[DD-RSH-CAM] cubic Ga₇AlAs₈ (space group #216), Ta interstitial, ordered phase of the alloy: r_min(Ta–Ga), charge state q = +2 = 2.69 angstrom, r_min(Ta–Ga), charge state q = +1 = 2.56 angstrom, r_min(Ta–Ga), charge state q = 0 = 2.54 angstrom